Simulation summary

[r2SCAN ΔSCF on HSE06 geometries] Al2O3 on (0001)-oriented SiC (4H polytype), Si atom (bonded to 4 C at 1.87 to 1.94 Å; 3.0 Å from the defect's centre; 3.4 Å into the 4H-SiC from the interface at the Si face (0001) of 4H-SiC) at interstitial H (charge +1; 4.6 Å into the 4H-SiC from the interface at the Si face (0001) of 4H-SiC) in a stack (remark: atoms' shifts narrowly missed their lab check; one small model of the interface; the frozen core made Si's shifts 12% too large in test molecules): core-level Si 2p binding-energy shift (relative to the mean line inside the 4H-SiC without the defect) = 0.90 eV
[r²SCAN] scandium trialuminide (space group Pm-3m), Y diffusing by the vacancy mechanism, starting from Y_Al + V_Al, lowest-energy pair with Y moved to the Sc site: Bader charge of Y (at the transition state) = 1.07 e, magnetic moment of Y (at the transition state) = 0 μB, relaxation volume (at the transition state) = 21.5 Å³, shortest Y-Al distance (at the transition state) = 2.93 Å, shortest Y-Sc distance (at the transition state) = 2.99 Å
[RPBE] a Si dangling bond (backed by three Si) near the interface of SiO2 on Si0.75Ge0.25(001) strained to Si, 0.8 Å into the Si0.75Ge0.25 from interface 2, total charge 0, reaction: Si-H + NH3 → Si-NH2 + H2 (remark: one path at one site in one model; not checked against measurements): energy of the initial state relative to the neutral passivated site alone and NH3 in the gas = 1.36 eV, energy of the transition state relative to the neutral passivated site alone and NH3 in the gas = 2.29 eV, energy of the final state relative to the neutral passivated site alone and NH3 in the gas = 1.40 eV
[r²SCAN] a-In–Ga–Zn–O with cation ratio In:Ga:Zn = 1:2:1, O atom (bonded to 1 In and 2 Ga; 3.23 Å from the defect) at an O vacancy holding one H (charge +1; as H on metal; the missing O was bonded to 1 In, 1 Ga and 1 Zn; nearest metals Ga at 1.8 Å, Zn at 2.3 Å, In at 2.6 Å, Ga at 3.2 Å and Zn at 3.3 Å) (remark: not checked against measurements; a learned potential made the glass; without the cell's charged background, about 0.2 eV higher per unit of positive charge; with the core hole its sign may differ): initial-state O 1s binding-energy shift (relative to its element's mean in the defect-free film) = 0.86 eV, initial-state O 1s binding-energy shift (relative to the same atom without the defect) = 0.40 eV
[RPBE//r2SCAN+rVV10] Si(100)-(2×1), with one Cl on each dimer atom, etch step (*Si)2(*SiCl)Si• + PF5(g) → (*Si)2(*SiCl)SiF + PF4(g) (the dangling bond taking F from PF5), 1.18 nm² cell (remark: r2SCAN+rVV10 missed its lab check on barriers; semilocal DFT tends to lower or remove radicals' barriers): activation barrier (from the adsorbed state) = 0.86 eV, transition-state energy (relative to the separated reactants) = 0.97 eV, reverse barrier (from the adsorbed products) = 1.28 eV, overall barrier (largest rise from any state to a later one, desorption included) = 0.97 eV
[HSE] O-deficient, Tb-doped monoclinic Hf0.5Zr0.5O2 (P21/c), 6.25% of cation sites holding Tb and 1.56% of O sites empty for charge neutrality, cell and ions relaxed to zero stress, single Hf15Zr15Tb2O63 SQS cell (remark: not checked against measurements): mean optical permittivity = 4.32
[r²SCAN] platinum (space group Fm-3m), pure shear stress on the (110) plane in the [1-10] direction (remark: not checked against measurements; a lower, probably false magnetic state was set aside; sensitive to the electronic smearing; in r2SCAN an instability sets in before the peak): engineering shear strain at the peak stress = 21 %
[PBEsol ΔSCF on r2SCAN+rVV10 geometries] OH/H-terminated Si0.5Ge0.5(100) (OH on Si and H on Ge of each dimer, alternating sides along the row), C atom (in C2H5Zn; bonded to 3 H and C) of the adsorbed product of the step O-H* + ZnEt2 → O-ZnEt* + C2H6, coverage 0.82 × 10¹⁴ cm⁻² (remark: not checked against measurements; one random arrangement of the alloy; the product may have lower forms): core-level C 1s binding-energy shift (relative to C bonded to 3 H and C in gaseous ZnEt2) = -0.68 eV
[PBE0-D3(BJ)//ωB97X-D3(BJ)] protolytic elimination of HI from SiH2IOH + H2O to form SiH2(OH)2 in the gas phase (remark: the same calculation in ωB97M-V missed its lab check on activation energies): activation enthalpy at 298 K (from separated reactants, singlet path) = 40.1 kJ/mol
[r2SCAN+rVV10] layered hexagonal Al0.67Sc0.33N alloyed with Mg and Si (2.08% and 2.08% of the cation sublattice, respectively), flat layers imposed, cell and ions relaxed to zero stress, single Al30Sc16SiMgN48 SQS cell: volume per cation site = 21.81 Å³, c/a ratio = 1.245
[GGA-PBEsol] SiO2(101) (α-cristobalite, 4.9 single silanols/nm²), band of the Si-O stretch of OH bonded to Si (2 modes per cell) at the reacting site before the step O-Ru(C5H5)* + H2O → O-Ru(OH)* + CpH (earlier: RuCp2 binds at O-H and loses Cp as CpH), simulation cell of 1.6 nm²: mean length of the stretching bonds = 1.637 Å
[HSE06 on r2SCAN geometries] non-crystalline Ga-Zn oxide of metal composition Ga:Zn = 1:1, Ga atom (with a share of the trapped electrons; neighbours O at 1.86, 1.87 and 1.92 Å; nearest metal Ga at 2.63 Å; 1.62 Å from the defect) at an O vacancy (charge 0; the missing O was bonded to 2 Ga and 1 Zn; nearest metals Ga at 1.5 Å, Ga at 1.6 Å, Zn at 2.3 Å, Zn at 3.3 Å and Ga at 3.6 Å) (remark: such values missed their lab check; a learned potential made the glass): quadrupole coupling C_Q of ⁷¹Ga = 17.9 MHz, field-gradient asymmetry η = 0.54
[PBEsol on HSE06 geometries] HZO (space group Pc), Ga_Hf-Al_Hf associate, polar orthorhombic phase, Hf and Zr in alternate (001) planes, charge -1, spin 1/2, about C1 symmetry, nucleus: O with 1 Al at 2.04 Å, 1 Hf at 2.05 Å, 1 Zr at 2.18 Å and 1 O at 2.23 Å, 2.23 Å from the atom with the most spin (remark: this charge is never the stable one): isotropic ¹⁷O hyperfine coupling a = -50.1 MHz, axial ¹⁷O hyperfine coupling b (A∥ = a + 2b) = -45.4 MHz, quadrupole coupling eQVzz/h of ¹⁷O = -3.61 MHz, net spin on the atom (in its Voronoi cell) = 0.289 electrons
[r2SCAN + one-dimensional multiphonon theory with HSE06 coupling] hafnon (hafnium silicate), vanadium substitutional on Hf, spin-polarized, total moment 1 μB at charge state 0 and 2 μB at charge state -1 (remark: the carrier changes its orbital on the way; from an extrapolated curve; other routes probably dominate; depends on where the coupling is taken; such values missed their lab check badly, and real capture can be far faster): direct multiphonon capture cross-section at 300 K (hole capture at charge -1) = 2.3e-20 cm²
[r2SCAN ΔSCF on r2SCAN+rVV10 geometries] clean (0001) surface of cobalt, surface Co atom (bonded to 9 Co, and to Co of the adsorbate; level with the adsorbate-free surface's top heavy atom; one of 3 alike) beside the adsorbed product of the step Co(C5H5)(CO)* → Co(C5H5)* + CO* (earlier: CoCp(CO)2 dissociates at its bond to CO), coverage 1.19 × 10¹⁴ cm⁻² (remark: its lab check passed, but had no case like this; the product may have lower forms; about the mean of a spin-split line): core-level Co 2p3/2 binding-energy shift (relative to the substrate's own line) = 0.16 eV, initial-state part of the Co 2p3/2 shift (relative to the substrate's own line) = 0.09 eV, final-state (screening) part of the Co 2p3/2 shift (relative to the substrate's own line) = 0.07 eV
[r²SCAN] a-In–Ga–Zn–O with cation ratio In:Ga:Zn = 2:1:2, O atom (neighbours Ga at 1.89 Å (which has 4 O), Zn at 1.97 Å (4 O), Zn at 2.01 Å (4 O), In at 2.25 Å (6 O); 3.89 Å from the defect) at an O vacancy (charge +2; the missing O was bonded to 1 In, 1 Ga and 1 Zn; nearest metals Zn at 2.7 Å, Zn at 2.7 Å, Ga at 2.8 Å, In at 3.1 Å and Ga at 3.6 Å) (remark: not checked against measurements; a learned potential made the glass; includes a lasting rearrangement of the glass; without the cell's charged background, about 0.2 eV higher per unit of positive charge; with the core hole its sign may differ): initial-state O 1s binding-energy shift (relative to its element's mean in the defect-free film) = 0.69 eV, initial-state O 1s binding-energy shift (relative to the same atom without the defect) = 1.14 eV
[r2SCAN+rVV10] amorphous CaMgSi2O6, reaction Ca-O + H2 → Ca-H + H-O of one molecule with one Ca-O bond, at one 2.33 Å bond picked as typical, with the attacked Ca bonded to 8 O, and the leaving O to 1 Si, 1 Mg and 2 Ca at angles of 84°, 91° and 140° to the bond (remark: a learned potential made the glass; other bonds change too): zero-point correction to the reaction energy (from the free gas and the empty glass) = 0.22 eV
[r2SCAN+rVV10] hydroxylated monoclinic HfO2(001), with 7.6 bridging OH per nm², band of the antisymmetric Hf-O stretch of OH bonded to two Hf (mixed with the symmetric Hf-O stretch of OH bonded to two Hf; bend of OH bonded to two Hf; 4 modes per cell), 1.1 nm² cell (remark: not checked against measurements; less sure, as it couples to atoms that were held): infrared intensity (per cell, field normal to the surface) = 0.1 km/mol
[HSE] bixbyite yttrium oxide, Fe_Y, Wyckoff 8a site, 6-fold coordinated by O, mean neighbour distance 2.28 Å: distance from the Fe atom to its nearest neighbour, O (charge -1) = 2.24 Å, displacement of the Fe atom from the lattice site (charge -1) = 0.04 Å, distance from the Fe atom to its nearest neighbour, O (charge -2) = 1.97 Å, displacement of the Fe atom from the lattice site (charge -2) = 0.97 Å
[HSE06 ΔSCF on r2SCAN geometries] bixbyite scandium oxide, Zr_Sc-N_O associate, charge -2, on the Sc site with 6 O at 2.08 to 2.16 Å, atom: Zr with 5 O at 2.08 to 2.38 Å and 1 N at 2.10 Å, part of the defect (remark: such values missed their lab check, which had only other elements): core-level Zr 3d binding-energy shift (relative to Zr on Sc's site at charge +1) = -2.96 eV
[r2SCAN + T-matrix and Boltzmann transport] ZnInGaO4 (space group R3m), Au on In's site, ordered model, charge +2, no free-carrier scattering, 1e20 defects/cm³ (remark: this method missed its lab check on dopants that give free carriers; the defect's scattering is probably a little low; the change in the bonds probably reaches beyond the atoms calculated; the real, disordered material conducts heat much less well): mean phonon-defect scattering rate from the force-constant change alone (0.5 THz) = 0.031 ns⁻¹, mean phonon-defect scattering rate from the force-constant change alone (1 THz) = 0.46 ns⁻¹, mean phonon-defect scattering rate from the force-constant change alone (1.5 THz) = 2.5 ns⁻¹
[r2SCAN+rVV10 on rev-vdW-DF2 geometries] bare (10-10)-oriented GaN surface, ordered monolayer of the amine C8H19N (R-NH2 → RNH2*, R = octyl), surface density 3.04 molecules per nm², 1 in each cell (remark: not checked against measurements; protons moved, so the layer isn't quite the equation's product): reaction energy per molecule (from the uncoated surface and the gas, negative if favourable) = -2.88 eV
[RPBE on rescaled r2SCAN geometries] OsAl intermetallic (space group Pm-3m), freestanding 1.82 nm (111) film, 21-atomic-layer slab with two Al-terminated surfaces (remark: this method missed its lab check on elements' work functions): work function = 4.62 eV
[r2SCAN+rVV10//rev-vdW-DF2] reaction MoHCp(CO)3* + O* → MoHCp(CO)2* + CO2* on Mo(110) precovered with 11.4 O per nm², A = 1.75 nm² (remark: the same calculation in rev-vdW-DF2 missed its lab check on clean surfaces' barriers; a bond is so stretched that an adsorbate may be little more than its pieces; it may split as it lands; the layer rearranges into a lower form than its reference; the layer has a lower arrangement that the search missed; the barrier may be far too high, as the path may not begin at the reactant's lowest pose; the layer rearranges into a higher form than its reference, and a lower one may exist): activation barrier from the separately adsorbed reactants = 2.92 eV